DFT results

With r²SCAN, we obtain for AuInS2 (space group I-42d) a volume of 24.1 Å³/atom.
With r2SCAN+D3(BJ), we obtain for TiSn2S3Se3 (space group R3) (+2% uniaxial strain along [11-20]) a theoretical band gap of 0.25 eV.
With SevenNet-l3i5 (machine-learned potential), we obtain for GdAgO2 (space group R-3m, no. 166) a bulk modulus of 103 GPa.
With HSE, we obtain for Nb3Ru5Ni4 (space group Pmmm) (-3% biaxial strain in the (100) plane, other dimensions held) a theoretical band gap of 0.00 eV.
With GGA-PBEsol, we obtain for AgNiF4 (space group P2_1/c, no. 14) (parallel spin configuration) a lattice constant a of 5.617 Å, a lattice constant b of 4.882 Å, a lattice constant c of 5.307 Å, a density of 5.646 g/cm³ and a mean distance to the nearest neighbour of 1.953 Å.
With GGA-PBEsol, we obtain for ordered Sn0.5Si0.5O2 (space group P312, no. 149) ((0001) in-plane biaxial strain of +3%) an energy relative to the unstrained cell of 15.06 meV/atom and a mean in-plane stress, positive in tension of 4.171 GPa.
With HISS, we obtain for Co3Zn2B2 (space group Cmmm, no. 65) (remark: doubtful: the cell isn't fully relaxed) a magnetic moment of 0.55 μB/atom.
Calculations on ordered BiSbS0.5Te2.5 (space group P2/m, no. 10) ((001) biaxial strain, ε_∥ = +1.5%, ε_⊥ = 0) with HSE06+D3 yield a theoretical smallest direct gap of 0.488 eV, an energy relative to the unstrained cell of 4.039 meV/atom and a mean in-plane stress, positive in tension of 1.301 GPa.
With PBEsol+D3, we obtain for KLiCd3O4 (space group Cm) (remark: doubtful: it includes the strain energy of another functional's geometry) a formation energy of -1.39 eV/atom.
Calculations on Zr2IrNi3Si4 (space group P-4m2) with HSE03 yield a density of states within about 0.2 eV of the Fermi level of 0.263 states/eV per atom.
With DFT-LDA, we obtain for RbPtO6I (space group P-31m, no. 162) a density of states within about 0.4 eV of the Fermi level of 0.499 states/eV per atom.
With rVV10, we obtain for C4HClN2S2 (space group P2_1/c, no. 14) (at 1 gigapascals) (remark: without LO-TO splitting) a highest zone-center phonon of 3082 cm-1.
Calculations on NiIn2SnO6 (space group R3, no. 146) with HSE yield a theoretical band gap of 2.78 eV.
With vdW-DF3-opt1, we obtain for ScIrSi3 (space group I4mm) a volume of 16.3 Å³/atom.
Calculations on NaBiTi2O6 (space group C2/m) with GGA-PBEsol yield a volume of 15.2 Å³/atom.
With GGA-PBEsol, we obtain for NiAg7 (space group I4/mmm, no. 139) (remark: without LO-TO splitting) a highest zone-center phonon of 194 cm-1.